Relaxed structures from a DFT study of Si on C's site near the interface of nitrided SiO2 on the polar faces of 4H-SiC

They can include metastable forms and reference structures, such as a clean host or a free molecule. Learned potentials proposed many of the starting structures, and made any amorphous part.

A periodic cell (C82H3N13O62Si123, charge +1, net moment 1 μB), relaxed in HSE06:
283
Lattice="11.0972 0 0 -0.4268 11.089 0 -0.4669 -0.38 26.8402" pbc="T T T"
Si 6.317 6.486 0.442
C 8.001 0.693 0.569
C 2.023 2.056 0.729
C 3.268 7.272 0.663
C 0.2 7.94 0.672
C 10.135 2.938 0.831
C 1.231 5.05 0.88
N 8.438 8.856 0.928
N 5.391 9.679 0.907
N 10.565 10.993 0.928
N 4.999 1.393 0.969
N 7.119 3.533 1.021
N 4.143 4.215 1.006
N 2.452 10.268 0.972
N 9.297 5.822 1.053
Si 9.735 1.142 1.341
Si 1.98 8.586 1.347
Si 10.094 9.335 1.333
Si 7.125 10.047 1.298
Si 1.579 0.344 1.392
Si 6.695 1.859 1.395
Si 3.725 2.556 1.411
Si 4.927 8.053 1.352
Si 4.122 10.82 1.417
Si 0.769 3.327 1.451
Si 8.786 4.118 1.475
Si 5.794 4.597 1.502
Si 2.951 5.485 1.452
Si -0.113 6.24 1.49
Si 8.231 7.171 1.468
C 9.688 1.133 3.238
C 4.99 7.787 3.218
C 2 8.494 3.235
C 10.142 9.242 3.235
C 7.135 10.031 3.211
C 1.582 0.382 3.276
C 6.711 1.84 3.28
C 3.708 2.579 3.299
C 0.751 3.334 3.313
C 8.836 4.085 3.327
C 5.851 4.798 3.342
C 2.888 5.562 3.308
C -0.106 6.288 3.336
C 7.986 7.061 3.305
C 4.136 10.741 3.292
Si 6.276 0.135 3.92
Si 3.281 0.87 3.94
Si 0.302 1.606 3.913
Si 8.409 2.346 3.921
Si 5.423 3.064 3.948
Si 2.455 3.824 3.942
Si 10.555 4.559 3.947
Si 7.559 5.316 3.94
Si 4.585 6.055 3.919
Si 1.602 6.785 3.931
Si 9.716 7.543 3.938
Si 6.707 8.31 3.886
Si 3.701 9.022 3.906
Si 0.731 9.746 3.902
Si 8.846 10.49 3.875
C 6.279 0.132 5.807
C 3.291 0.871 5.818
C 0.304 1.606 5.795
C 8.415 2.348 5.803
C 5.434 3.083 5.819
C 2.451 3.834 5.815
C 10.553 4.568 5.816
C 7.56 5.323 5.812
C 4.586 6.063 5.799
C 1.594 6.791 5.81
C 9.694 7.536 5.809
C 6.698 8.28 5.781
C 3.712 9.003 5.795
C 0.734 9.734 5.789
C 8.841 10.477 5.77
Si 1.583 0.369 6.422
Si 9.694 1.108 6.414
Si 6.712 1.854 6.443
Si 3.728 2.598 6.438
Si 0.739 3.334 6.427
Si 8.837 4.082 6.422
Si 5.855 4.821 6.437
Si 2.882 5.562 6.431
Si -0.121 6.3 6.427
Si 7.981 7.046 6.434
Si 4.998 7.781 6.434
Si 2.01 8.511 6.445
Si 10.123 9.258 6.431
Si 7.134 9.996 6.428
Si 4.144 10.728 6.441
C 1.585 0.362 8.292
C 9.693 1.101 8.283
C 6.71 1.859 8.32
C 3.735 2.603 8.305
C 0.739 3.335 8.299
C 8.83 4.088 8.286
C 5.851 4.821 8.317
C 2.883 5.562 8.301
C -0.129 6.309 8.294
C 7.985 7.044 8.317
C 4.997 7.776 8.316
C 2.009 8.51 8.331
C 10.123 9.259 8.314
C 7.131 9.991 8.311
C 4.143 10.725 8.325
Si -0.114 -0.106 8.949
Si 7.991 0.627 8.948
Si 2.037 2.077 8.9
Si 10.095 2.837 8.875
Si 7.135 3.592 8.947
Si 1.168 5.095 8.898
Si 9.272 5.803 8.942
Si 5 1.365 8.953
Si 4.148 4.327 8.96
Si 6.276 6.545 8.954
Si 3.292 7.278 8.967
Si 0.295 8.02 8.964
Si 8.416 8.77 8.95
Si 5.425 9.493 8.959
Si 2.432 10.235 8.968
C 10.087 2.834 10.718
C -0.106 -0.098 10.845
C 7.992 0.632 10.836
C 4.995 1.366 10.838
C 2.048 2.066 10.753
C 7.142 3.598 10.833
C 1.169 5.108 10.752
C 9.275 5.8 10.836
C 6.279 6.544 10.841
C 8.418 8.778 10.836
C 5.418 9.482 10.85
C 4.151 4.329 10.859
C 3.283 7.27 10.865
C 0.282 8.017 10.863
C 2.425 10.229 10.869
Si 0.735 3.334 11.148
Si 9.712 1.143 11.444
Si 6.704 1.873 11.445
Si 8.869 4.064 11.444
Si 7.994 7.047 11.44
Si 1.591 0.395 11.511
Si 3.707 2.601 11.466
Si 5.869 4.822 11.483
Si 2.848 5.54 11.494
Si -0.118 6.275 11.494
Si 4.99 7.75 11.499
Si 1.988 8.495 11.49
Si 10.121 9.281 11.483
Si 7.123 9.998 11.46
Si 4.143 10.725 11.465
C 0.736 3.329 12.869
C 9.73 1.171 13.337
C 6.687 1.885 13.308
C 8.002 7.059 13.299
C 7.113 10.008 13.34
C 4.14 10.711 13.348
C 3.69 2.614 13.368
C 8.907 4.05 13.356
C 5.908 4.831 13.391
C 2.826 5.501 13.421
C -0.125 6.252 13.439
C 4.971 7.72 13.414
C 1.97 8.486 13.368
C 10.114 9.314 13.386
C 1.593 0.417 13.489
Si 6.26 0.161 13.941
Si 0.361 1.841 13.894
Si 8.409 2.358 13.926
Si 2.213 3.736 13.883
Si -0.37 4.382 13.898
Si 7.667 5.332 13.922
Si 3.687 8.983 13.925
Si 8.805 10.555 13.949
Si 3.336 0.888 13.997
Si 5.424 3.127 13.987
Si 9.681 7.583 13.955
Si 6.702 8.263 13.97
Si 4.552 5.959 14.051
Si 1.571 6.735 14.073
Si 0.721 9.743 14.067
C 0.739 3.3 15.181
H 6.716 8.259 15.449
O 7.958 5.455 15.532
O 3.488 8.944 15.545
O 3.64 0.967 15.615
O 8.39 2.193 15.562
O 8.55 10.744 15.581
N 6.304 0.41 15.678
N 5.377 3.101 15.744
O 4.54 5.666 15.686
N 9.509 7.779 15.664
N 1.64 6.8 15.845
N 0.74 9.428 15.809
Si 7.921 0.76 16.189
Si 5.058 1.46 16.273
H 0.725 3.271 16.269
Si 2.135 8.441 16.281
Si 8.989 6.324 16.424
Si 5.008 4.491 16.724
O 10.362 5.448 16.681
Si -0.612 8.773 16.69
Si 0.619 6.254 17.149
O 6.108 5.189 17.698
O 8.213 6.777 17.737
O 0.044 7.678 17.706
O 7.903 0.883 17.768
O 3.923 3.916 17.825
O 2.596 8.439 17.806
O 9.781 9.682 17.824
O 4.893 1.492 17.882
Si 6.863 6.36 18.505
O 1.188 5.652 18.565
Si 3.989 2.561 18.72
O 5.958 7.689 18.698
O 0.268 0.654 18.821
O 2.502 1.982 18.939
Si 10.006 10.47 19.209
Si 7.616 0.384 19.266
Si 2.465 8.856 19.343
O 6.014 10.351 19.314
O 2.059 10.419 19.377
Si 1.711 0.74 19.554
Si 5.528 8.852 19.738
O 8.989 -0.266 19.763
O 7.423 5.814 19.912
O 10.136 6.181 19.989
Si 0.671 6.378 19.96
O 3.939 8.778 19.989
O 1.426 7.83 20.062
O 7.418 1.72 20.151
O 4.643 2.727 20.176
O -0.389 9.826 20.563
Si 8.815 5.525 20.677
O 8.88 3.904 20.863
O 1.409 0.881 21.154
O 6.218 8.491 21.151
Si 7.889 2.713 21.346
O 1.113 5.667 21.355
Si 5.097 2.524 21.7
Si 0.197 10.701 21.816
O 6.489 3.329 21.916
O 8.688 6.217 22.125
O 7.586 10.497 22.146
O 5.432 1.004 22.167
O 8.646 1.884 22.521
Si 6.644 9.246 22.492
O 3.865 2.961 22.639
O 10.522 0.084 22.768
O 1.247 9.94 22.795
Si 8.971 0.373 23
Si 1.204 5.733 22.952
O 6.353 5.854 23.259
Si 7.769 6.658 23.345
O 5.371 9.789 23.32
O 1.728 4.291 23.425
O 2.251 6.855 23.45
O 7.47 8.228 23.399
Si 5.295 0.205 23.565
O -0.15 6.079 23.751
O 3.741 0.166 23.926
Si 3.095 3.599 23.885
Si 2.014 10.353 24.16
O 4.142 4.701 24.444
Si 5.245 5.862 24.411
O 4.528 7.313 24.512
O 8.625 0.037 24.568
O 8.559 6.435 24.732
Si 2.943 7.505 24.732
O 6.137 0.868 24.806
O 2.481 9.015 24.926
O 2.619 2.564 25.04
O 1.509 0.141 25.14
Si 10.06 6.028 25.091
O -0.06 2.166 25.241
O 8.262 2.37 25.393
Si 7.602 0.866 25.521
O 9.963 4.468 25.53
Si 1.424 1.662 25.683
O 6.107 5.722 25.762
Si 9.728 2.905 25.853
O 2.597 6.702 26.134
O -0.366 7.147 26.126
H 0.794 4.675 26.63

A periodic cell (C82H3N13O62Si123), relaxed in HSE06:
283
Lattice="11.0972 0 0 -0.4268 11.089 0 -0.4669 -0.38 26.8402" pbc="T T T"
Si 6.349 6.519 0.438
C 7.996 0.692 0.573
C 2.024 2.058 0.736
C 3.225 7.319 0.712
C 0.173 7.954 0.696
C 10.138 2.932 0.835
C 1.236 5.056 0.892
N 8.428 8.861 0.928
N 5.379 9.673 0.909
N 10.561 10.993 0.937
N 4.995 1.396 0.974
N 7.121 3.536 1.024
N 4.142 4.231 1.014
N 2.438 10.268 0.978
N 9.336 5.801 1.054
Si 9.734 1.137 1.344
Si 4.911 8.004 1.311
Si 1.953 8.568 1.339
Si 10.072 9.328 1.337
Si 7.109 10.03 1.292
Si 1.577 0.34 1.396
Si 6.691 1.865 1.396
Si 3.729 2.57 1.413
Si 8.219 7.133 1.438
Si 4.117 10.808 1.414
Si 0.771 3.334 1.453
Si 8.793 4.124 1.471
Si 5.802 4.631 1.486
Si 2.95 5.517 1.455
Si -0.109 6.244 1.503
C 9.685 1.134 3.243
C 4.992 7.789 3.222
C 1.992 8.5 3.244
C 10.139 9.247 3.246
C 7.131 10.031 3.213
C 1.579 0.386 3.284
C 6.71 1.841 3.284
C 3.708 2.584 3.304
C 0.751 3.336 3.319
C 8.838 4.085 3.33
C 5.855 4.804 3.341
C 2.889 5.567 3.319
C 8.006 7.063 3.305
C 4.132 10.742 3.295
C -0.1 6.293 3.352
Si 6.273 0.133 3.914
Si 3.281 0.871 3.936
Si 0.301 1.609 3.912
Si 8.407 2.349 3.918
Si 5.425 3.073 3.941
Si 2.457 3.832 3.941
Si 10.556 4.565 3.946
Si 7.563 5.328 3.932
Si 4.59 6.064 3.915
Si 1.603 6.792 3.935
Si 9.711 7.544 3.94
Si 6.707 8.299 3.869
Si 3.704 9.013 3.894
Si 0.73 9.745 3.902
Si 8.842 10.488 3.873
C 6.278 0.133 5.809
C 3.29 0.874 5.821
C 0.302 1.609 5.8
C 8.414 2.35 5.806
C 5.434 3.087 5.82
C 2.451 3.837 5.82
C 10.554 4.571 5.822
C 7.562 5.326 5.813
C 4.587 6.065 5.803
C 1.596 6.794 5.82
C 9.698 7.539 5.818
C 6.7 8.281 5.779
C 3.711 9.005 5.796
C 0.733 9.738 5.796
C 8.84 10.48 5.775
Si 1.582 0.371 6.42
Si 9.692 1.11 6.41
Si 6.71 1.856 6.437
Si 3.729 2.601 6.434
Si 0.74 3.337 6.425
Si 8.836 4.085 6.418
Si 5.857 4.824 6.431
Si 2.884 5.566 6.428
Si -0.12 6.305 6.426
Si 7.984 7.05 6.428
Si 5 7.784 6.427
Si 2.012 8.515 6.442
Si 10.123 9.26 6.429
Si 7.132 9.995 6.421
Si 4.142 10.728 6.434
C 1.586 0.365 8.295
C 9.693 1.104 8.286
C 6.71 1.861 8.322
C 3.736 2.605 8.307
C 0.74 3.338 8.303
C 8.83 4.09 8.288
C 5.852 4.822 8.318
C 2.884 5.564 8.304
C -0.128 6.31 8.299
C 7.985 7.045 8.32
C 4.997 7.778 8.317
C 2.009 8.513 8.335
C 10.123 9.262 8.319
C 7.131 9.993 8.312
C 4.143 10.727 8.326
Si -0.114 -0.104 8.946
Si 7.99 0.628 8.944
Si 5 1.367 8.949
Si 2.038 2.079 8.898
Si 10.095 2.839 8.873
Si 7.135 3.594 8.943
Si 1.169 5.097 8.897
Si 9.272 5.806 8.939
Si 6.277 6.547 8.95
Si 8.416 8.772 8.947
Si 4.149 4.329 8.956
Si 3.293 7.28 8.964
Si 0.295 8.023 8.961
Si 5.424 9.494 8.954
Si 2.432 10.237 8.966
C 10.087 2.836 10.72
C -0.107 -0.096 10.847
C 7.992 0.633 10.837
C 4.995 1.367 10.84
C 2.048 2.068 10.755
C 7.142 3.599 10.834
C 1.169 5.109 10.755
C 9.275 5.802 10.838
C 6.279 6.546 10.843
C 8.418 8.78 10.838
C 4.151 4.33 10.861
C 3.284 7.271 10.867
C 0.282 8.019 10.866
C 5.418 9.483 10.851
C 2.425 10.231 10.871
Si 0.735 3.336 11.146
Si 9.712 1.145 11.442
Si 6.704 1.874 11.442
Si 8.869 4.065 11.441
Si 7.994 7.048 11.438
Si 1.592 0.396 11.508
Si 3.708 2.602 11.464
Si 5.869 4.823 11.481
Si 2.848 5.541 11.491
Si -0.118 6.277 11.492
Si 4.99 7.751 11.496
Si 1.988 8.496 11.488
Si 10.121 9.282 11.48
Si 7.123 9.999 11.457
Si 4.143 10.726 11.463
C 0.735 3.33 12.869
C 9.73 1.173 13.338
C 6.687 1.886 13.308
C 8.002 7.06 13.3
C 7.113 10.009 13.34
C 4.14 10.712 13.348
C 3.69 2.615 13.368
C 8.906 4.051 13.358
C 5.909 4.832 13.393
C 2.826 5.502 13.423
C -0.126 6.252 13.441
C 4.971 7.721 13.415
C 1.97 8.486 13.37
C 10.114 9.315 13.387
C 1.593 0.418 13.49
Si 6.259 0.161 13.938
Si 0.361 1.842 13.892
Si 8.409 2.359 13.925
Si 2.213 3.737 13.882
Si -0.37 4.383 13.897
Si 7.667 5.333 13.922
Si 3.687 8.983 13.925
Si 8.805 10.556 13.947
Si 3.336 0.889 13.995
Si 5.424 3.128 13.985
Si 9.681 7.584 13.954
Si 6.702 8.264 13.968
Si 4.552 5.96 14.051
Si 1.57 6.734 14.074
Si 0.721 9.744 14.066
C 0.739 3.302 15.181
H 6.717 8.26 15.448
O 7.959 5.458 15.533
O 3.489 8.942 15.546
O 3.639 0.968 15.615
O 8.388 2.193 15.563
O 8.55 10.744 15.581
N 6.303 0.41 15.678
N 5.377 3.101 15.745
O 4.538 5.665 15.688
N 9.511 7.781 15.665
N 1.637 6.798 15.848
N 0.743 9.429 15.809
Si 7.919 0.759 16.189
Si 5.057 1.46 16.271
H 0.724 3.273 16.269
Si 2.135 8.438 16.281
Si 8.987 6.329 16.426
Si 5.007 4.489 16.725
O 10.358 5.451 16.691
Si -0.609 8.775 16.691
Si 0.618 6.256 17.155
O 6.106 5.189 17.698
O 8.204 6.786 17.734
O 0.044 7.681 17.708
O 7.901 0.88 17.767
O 3.924 3.913 17.827
O 2.597 8.433 17.807
O 9.791 9.689 17.825
O 4.891 1.489 17.88
Si 6.86 6.362 18.508
O 1.186 5.654 18.572
Si 3.987 2.556 18.722
O 5.948 7.686 18.703
O 0.257 0.664 18.834
O 2.498 1.979 18.934
Si 10.004 10.47 19.216
Si 7.61 0.379 19.265
Si 2.458 8.856 19.342
O 6.005 10.349 19.306
O 2.047 10.418 19.361
Si 1.706 0.74 19.557
Si 5.521 8.852 19.744
O 8.552 10.806 19.757
O 7.423 5.812 19.91
O 10.132 6.174 19.987
Si 0.667 6.375 19.973
O 3.932 8.783 19.99
O 7.416 1.714 20.148
O 1.419 7.832 20.061
O 4.639 2.714 20.177
O -0.389 9.832 20.569
Si 8.812 5.519 20.683
O 8.873 3.896 20.854
O 1.418 0.878 21.158
O 6.215 8.497 21.151
Si 7.881 2.708 21.347
O 1.106 5.675 21.367
Si 5.088 2.518 21.707
Si 0.199 10.704 21.829
O 6.481 3.328 21.907
O 8.688 6.205 22.128
O 7.595 10.49 22.142
O 5.436 1.001 22.171
O 8.637 1.881 22.52
Si 6.652 9.242 22.499
O 3.848 2.95 22.633
O 10.52 0.096 22.767
O 1.246 9.94 22.802
Si 8.966 0.372 23.008
Si 1.2 5.739 22.972
O 6.35 5.849 23.247
O 5.383 9.791 23.325
O 1.721 4.288 23.423
Si 7.766 6.642 23.353
O 7.483 8.219 23.389
O 2.249 6.857 23.46
Si 5.299 0.204 23.574
O -0.157 6.082 23.76
O 3.743 0.16 23.919
Si 3.089 3.598 23.887
Si 2.02 10.343 24.173
O 4.144 4.694 24.424
Si 5.248 5.859 24.417
O 4.531 7.311 24.478
O 8.615 0.029 24.569
O 8.557 6.422 24.734
O 6.139 0.872 24.808
Si 2.951 7.488 24.757
O 2.492 9.008 24.926
O 2.617 2.558 25.037
O 1.515 0.139 25.142
Si 10.058 6.026 25.112
O -0.06 2.153 25.243
O 8.27 2.361 25.39
Si 7.601 0.863 25.537
O 9.972 4.455 25.516
Si 1.425 1.659 25.694
O 6.119 5.706 25.746
Si 9.733 2.899 25.861
O 2.619 6.691 26.139
O -0.379 7.141 26.139
H 0.797 4.69 26.643

A periodic cell (C82H3N13O62Si123, charge -1, net moment 1 μB), relaxed in HSE06:
283
Lattice="11.0972 0 0 -0.4268 11.089 0 -0.4669 -0.38 26.8402" pbc="T T T"
Si 6.44 6.547 0.465
C 7.992 0.715 0.579
C 2.032 2.058 0.739
C 3.248 7.314 0.715
C 0.199 7.951 0.688
C 10.149 2.911 0.839
C 1.24 5.054 0.9
N 8.408 8.923 0.907
N 5.372 9.681 0.909
N 10.567 10.984 0.942
N 4.998 1.399 0.976
N 7.12 3.536 1.026
N 4.155 4.239 1.011
N 9.355 5.734 1.036
N 2.441 10.27 0.979
Si 9.744 1.128 1.345
Si 4.937 8.001 1.308
Si 1.964 8.563 1.328
Si 10.062 9.302 1.344
Si 7.103 10.051 1.287
Si 1.574 0.335 1.399
Si 6.692 1.875 1.402
Si 3.738 2.577 1.413
Si 4.115 10.81 1.418
Si 0.775 3.332 1.455
Si 8.802 4.101 1.47
Si 5.819 4.651 1.482
Si 2.955 5.518 1.453
Si -0.125 6.251 1.508
Si 8.334 7.166 1.457
C 9.682 1.133 3.246
C 4.986 7.794 3.222
C 1.987 8.502 3.24
C 7.125 10.035 3.216
C 1.582 0.387 3.287
C 6.707 1.843 3.291
C 3.708 2.588 3.307
C 0.751 3.333 3.322
C 8.835 4.08 3.335
C 5.854 4.803 3.343
C 2.892 5.568 3.32
C 7.987 7.058 3.318
C 10.136 9.257 3.254
C 4.131 10.746 3.301
C -0.098 6.287 3.358
Si 6.274 0.133 3.913
Si 3.281 0.874 3.931
Si 0.298 1.604 3.906
Si 8.408 2.348 3.913
Si 5.425 3.077 3.936
Si 2.456 3.835 3.936
Si 10.554 4.566 3.942
Si 7.559 5.336 3.925
Si 4.596 6.069 3.909
Si 1.601 6.791 3.927
Si 9.699 7.543 3.896
Si 6.707 8.292 3.861
Si 3.701 9.013 3.885
Si 0.722 9.748 3.897
Si 8.842 10.486 3.87
C 6.278 0.136 5.813
C 3.291 0.877 5.822
C 0.303 1.609 5.801
C 8.416 2.349 5.808
C 5.435 3.088 5.821
C 2.453 3.839 5.821
C 10.555 4.57 5.823
C 7.565 5.324 5.814
C 4.59 6.067 5.803
C 1.6 6.797 5.819
C 9.702 7.54 5.806
C 6.702 8.286 5.782
C 3.712 9.008 5.795
C 0.737 9.739 5.797
C 8.84 10.48 5.778
Si 1.583 0.371 6.413
Si 9.693 1.109 6.405
Si 6.712 1.857 6.431
Si 3.73 2.603 6.428
Si 0.74 3.338 6.418
Si 8.838 4.085 6.411
Si 5.861 4.826 6.423
Si 2.886 5.569 6.42
Si -0.121 6.309 6.413
Si 7.99 7.053 6.412
Si 5.003 7.788 6.419
Si 2.014 8.516 6.435
Si 10.124 9.256 6.416
Si 7.134 9.996 6.416
Si 4.143 10.73 6.428
C 1.587 0.366 8.295
C 9.694 1.105 8.287
C 6.712 1.863 8.323
C 3.737 2.606 8.307
C 0.742 3.338 8.304
C 8.833 4.091 8.289
C 5.854 4.824 8.318
C 2.886 5.565 8.304
C -0.126 6.311 8.296
C 7.988 7.047 8.316
C 4.999 7.78 8.317
C 2.011 8.513 8.336
C 10.125 9.262 8.317
C 7.132 9.995 8.315
C 4.143 10.728 8.327
Si -0.113 -0.105 8.939
Si 7.992 0.629 8.939
Si 5.002 1.368 8.944
Si 2.039 2.08 8.892
Si 10.097 2.84 8.868
Si 7.137 3.596 8.937
Si 4.151 4.33 8.95
Si 1.17 5.099 8.89
Si 9.274 5.808 8.931
Si 6.28 6.549 8.942
Si 8.418 8.773 8.94
Si 5.426 9.496 8.949
Si 3.295 7.282 8.958
Si 0.296 8.023 8.954
Si 2.433 10.237 8.96
C 10.089 2.837 10.719
C -0.105 -0.095 10.846
C 7.993 0.635 10.837
C 4.997 1.368 10.839
C 2.05 2.069 10.754
C 7.143 3.6 10.834
C 1.171 5.11 10.753
C 9.277 5.803 10.836
C 6.281 6.547 10.841
C 8.42 8.781 10.836
C 4.153 4.331 10.86
C 3.285 7.272 10.866
C 0.283 8.02 10.865
C 5.419 9.485 10.851
C 2.427 10.231 10.871
Si 0.736 3.337 11.14
Si 9.713 1.146 11.436
Si 6.705 1.876 11.437
Si 8.87 4.066 11.435
Si 7.996 7.049 11.432
Si 1.593 0.397 11.501
Si 3.709 2.603 11.458
Si 5.871 4.825 11.475
Si 2.85 5.543 11.485
Si -0.116 6.278 11.485
Si 4.991 7.752 11.49
Si 1.989 8.497 11.483
Si 10.122 9.283 11.474
Si 7.125 10 11.451
Si 4.145 10.727 11.458
C 0.737 3.331 12.866
C 9.732 1.174 13.337
C 6.689 1.887 13.307
C 8.004 7.061 13.298
C 7.115 10.01 13.338
C 4.141 10.713 13.347
C 3.691 2.616 13.367
C 8.908 4.052 13.356
C 5.91 4.833 13.392
C 2.827 5.503 13.422
C -0.125 6.253 13.439
C 4.973 7.721 13.414
C 1.972 8.487 13.368
C 10.116 9.316 13.386
C 1.594 0.419 13.489
Si 6.261 0.162 13.934
Si 0.362 1.843 13.888
Si 8.411 2.36 13.921
Si 2.214 3.738 13.878
Si -0.369 4.384 13.891
Si 7.669 5.334 13.917
Si 9.683 7.585 13.95
Si 3.688 8.983 13.921
Si 8.806 10.557 13.943
Si 3.337 0.89 13.991
Si 5.426 3.129 13.981
Si 4.553 5.96 14.046
Si 6.704 8.265 13.964
Si 1.571 6.735 14.07
Si 0.723 9.746 14.061
C 0.739 3.303 15.179
H 6.719 8.26 15.444
O 7.96 5.46 15.532
O 3.492 8.941 15.545
O 3.64 0.968 15.613
O 8.389 2.194 15.561
O 8.551 10.744 15.579
N 6.304 0.41 15.675
N 5.378 3.101 15.743
O 4.538 5.665 15.686
N 9.513 7.784 15.663
N 1.637 6.799 15.847
N 0.745 9.431 15.808
Si 7.92 0.759 16.184
Si 5.058 1.46 16.267
H 0.724 3.275 16.267
Si 2.137 8.439 16.277
Si 8.987 6.333 16.423
Si 5.008 4.489 16.721
O 10.356 5.455 16.694
Si -0.607 8.778 16.687
Si 0.617 6.258 17.155
O 6.106 5.192 17.696
O 8.201 6.793 17.728
O 0.044 7.684 17.707
O 7.902 0.878 17.764
O 3.927 3.912 17.826
O 2.598 8.432 17.804
O 9.797 9.692 17.823
O 4.892 1.489 17.877
Si 6.86 6.363 18.506
O 1.186 5.657 18.572
Si 3.988 2.554 18.721
O 5.947 7.686 18.707
O 0.254 0.669 18.833
O 2.497 1.978 18.926
Si 10.005 10.472 19.217
Si 7.61 0.378 19.262
Si 2.457 8.857 19.339
O 6.003 10.35 19.302
O 2.044 10.419 19.352
Si 1.704 0.742 19.556
Si 5.521 8.854 19.749
O 8.549 10.8 19.751
O 7.427 5.808 19.903
O 10.132 6.172 19.987
Si 0.668 6.374 19.976
O 3.93 8.787 19.987
O 7.419 1.715 20.14
O 1.416 7.835 20.056
O 4.637 2.708 20.176
O -0.387 9.839 20.57
Si 8.811 5.517 20.686
O 8.873 3.893 20.849
O 1.419 0.881 21.154
O 6.215 8.502 21.154
Si 7.88 2.707 21.345
O 1.112 5.677 21.366
Si 5.086 2.517 21.71
Si 0.201 10.71 21.835
O 6.479 3.332 21.895
O 8.68 6.204 22.125
O 7.608 10.482 22.143
O 5.444 1.003 22.17
O 8.632 1.877 22.514
Si 6.658 9.24 22.507
O 3.847 2.95 22.631
O 10.52 0.105 22.766
O 1.249 9.945 22.799
Si 8.964 0.372 23.02
Si 1.203 5.741 22.976
O 6.351 5.839 23.256
O 5.391 9.796 23.326
O 1.725 4.287 23.415
Si 7.766 6.631 23.365
O 7.485 8.209 23.389
O 2.253 6.858 23.458
Si 5.307 0.209 23.58
O -0.159 6.085 23.749
O 3.748 0.163 23.906
Si 3.09 3.597 23.893
Si 2.027 10.345 24.175
O 4.147 4.69 24.423
Si 5.254 5.853 24.438
O 4.537 7.307 24.468
O 8.607 0.03 24.572
O 8.565 6.407 24.733
O 6.144 0.884 24.805
Si 2.959 7.484 24.76
O 2.507 9.008 24.913
O 2.615 2.552 25.032
O 1.523 0.138 25.139
Si 10.069 6.017 25.117
O -0.058 2.138 25.24
O 8.28 2.364 25.384
O 10 4.441 25.49
Si 7.603 0.873 25.556
Si 1.425 1.655 25.706
O 6.12 5.701 25.759
Si 9.742 2.894 25.873
O 2.626 6.689 26.135
O -0.37 7.14 26.126
H 0.799 4.685 26.651
